orthorhombic NGO
functional: BEEF-vdW
remark: without LO-TO splitting
highest Γ-point phonon frequency: 623 1/cm

lithium trivanadate (P2<sub>1</sub>/m)
functional: r2SCAN+rVV10
remark: without LO-TO splitting
highest Γ-point phonon frequency: 1065 1/cm

inverse spinel magnesium ferrite (Imma)
functional: vdW-DF3-opt2
remark: without LO-TO splitting
highest Γ-point phonon frequency: 619 1/cm

diamond cubic elemental silicon
functional: r2SCAN+D3
remark: without LO-TO splitting
highest Γ-point phonon frequency: 524 1/cm
experiment: highest zone-centre phonon 520 cm⁻¹ (Raman scattering)